r2SCAN run on Tl2ZnSiTe4 (space group I-42m), (100) surface, 16.7 Å film finished: electron affinity χ = 4.67 eV